compound  space group  case  theory  remark  defect formation energy [eV]
Ag12InAl3  P4/mmm  neutral Ag vacancy (site 2 of 5), 32-atom cell, from the pure elements  HSE  doubtful: it includes the strain energy of another functional's geometry  0.82
CdZnSeTe  I2₁2₁2₁, no. 24  neutral missing zinc atom, 32-atom simulation cell, with respect to the elemental phases  GGA-PBEsol  -  2.53
MgZnO2  P3m1  neutral Zn vacancy, 36-atom cell, from the pure elements  r²SCAN  -  6.28
WPt₃  Pmmn, no. 59  neutral tungsten antisite on the platinum site (site 2 of 2), in the tungsten-rich limit, using a cell of 32 atoms  r²SCAN  -  0.20
MgPrNi4  F-43m  neutral Mg-on-Ni antisite, 24-atom cell, from the pure elements  PET-OMat-S (machine-learned potential)  -  0.66
Ti₂Mo₆CN₃  C2, no. 5  neutral molybdenum antisite on the titanium site, 36-atom simulation cell, with respect to the elemental phases  r²SCAN  -  1.47
MgYPd₅P₂  P4/mmm, no. 123  neutral missing palladium atom (14-fold site), 36-atom simulation cell, with respect to the elemental phases  r²SCAN  -  1.82
D019 Mg3Y  P63/mmc  neutral Mg-on-Y antisite, 24-atom cell, Y-rich  r²SCAN  -  0.93
Sn₂Ge₆Se₇Te  Pm, no. 6  neutral germanium antisite on the tin site (site 1 of 2), 32-atom simulation cell, with respect to the elemental phases  LDA  doubtful: it includes the strain energy of another functional's geometry  0.49
Au₃Ag  Cmmm, no. 65  neutral native silver interstitial, in the gold-rich limit, using a cell of 32 atoms  r²SCAN  -  3.62
Bi₃SbS₃Te₃  Cm, no. 8  neutral copper interstitial defect, 30-atom simulation cell, with respect to the elemental phases  r²SCAN+D3(BJ)-ATM  -  1.15
MgCdO2  Pmmn  neutral Cd-on-Mg antisite, 32-atom cell, from the pure elements  HSE  -  3.63
Ru₂CoPtAl₄  Cmmm, no. 65  neutral platinum antisite on the ruthenium site, 32-atom simulation cell, with respect to the elemental phases  GGA-PBEsol  -  -1.01
RhF3  Fd-3m  neutral Rh vacancy, 32-atom cell, F-rich  r²SCAN+D3(BJ)  -  -2.12
SnGe₃Te₄  R3m, no. 160  neutral germanium antisite on the tin site, 32-atom simulation cell, with respect to the elemental phases  SevenNet-l3i5 (machine-learned potential)  -  0.32
Co2PtNi2Al5  P4mm  neutral Pt-on-Al antisite (next to 5 Al, 4 Ni and 4 Pt), 40-atom cell, from the pure elements  MACE-MPA-0 (machine-learned potential)  -  0.62
Y₂IrNi₃Ga₄  P4̄m2, no. 115  neutral missing gallium atom (site 3 of 3), 30-atom simulation cell, with respect to the elemental phases  GGA-PBEsol  -  2.00
Nb13Rh3  Amm2  neutral Nb vacancy (site 7 of 7), 32-atom cell, Nb-rich  SOGGA  doubtful: it includes the strain energy of another functional's geometry  3.33
BaGe₆  P2₁/m, no. 11  neutral missing germanium atom (site 2 of 3), in the barium-rich limit, using a cell of 28 atoms  PET-OMat-S (machine-learned potential)  -  0.47
Zn₃Al₂Te₆  R3, no. 146  neutral native zinc interstitial, 33-atom simulation cell, with respect to the elemental phases  r²SCAN  -  1.28
Ti₃CrAl₂C₂  P3m1, no. 156  neutral missing aluminum atom (next to 6 Al, 3 Cr and 3 Ti), 32-atom simulation cell, with respect to the elemental phases  GGA-PBEsol  -  3.10
Ir3RhAl6  P3m1  neutral Al vacancy (site 1 of 6), 30-atom cell, from the pure elements  optB88-vdW  doubtful: it includes the strain energy of another functional's geometry  2.94
Si3CGe2  P3m1  neutral Ge interstitial, 24-atom cell, from the pure elements  LDA  doubtful: it includes the strain energy of another functional's geometry  0.13
AgCu2Al4  R-3m  neutral Ag vacancy, 28-atom cell, from the pure elements  GGA-PBEsol  -  1.02
CsNa₂H₃  Immm, no. 71  neutral missing cesium atom, 30-atom simulation cell, with respect to the elemental phases  PBEsol+D3(BJ)  doubtful: it includes the strain energy of another functional's geometry  3.28
cadmium sulphide  R3m, no. 160  neutral missing sulfur atom (site 3 of 4), in the cadmium-rich limit, using a cell of 32 atoms  r²SCAN+SOC  doubtful: it includes the strain energy of another functional's geometry  1.49
CuInHf2O6  R3  neutral Cu vacancy, 70-atom cell, from the pure elements  r²SCAN+D3(BJ)  -  -0.45
SrZrN₂  R3̄m, no. 166  neutral zirconium antisite on the strontium site, 52-atom simulation cell, with respect to the elemental phases  GGA-PBEsol  doubtful  -1.58
CaMgSc4O8  R3m  neutral O vacancy (next to 4 Sc), 28-atom cell, from the pure elements  r²SCAN+D3(BJ)  -  7.26
InGaNAs  Cm, no. 8  neutral oxygen interstitial defect, 32-atom simulation cell, with respect to the elemental phases  HSE  doubtful: it includes the strain energy of another functional's geometry  -1.44
Ta3W3B4  C2  neutral B vacancy (site 2 of 3), 30-atom cell, from the pure elements  r²SCAN+rVV10  doubtful: it includes the strain energy of another functional's geometry  2.28
WPt₂Ge₃  Pmc2₁, no. 26  neutral platinum antisite on the germanium site (next to 2 Pt and 4 W), 24-atom simulation cell, with respect to the elemental phases  GGA-PBEsol  -  1.51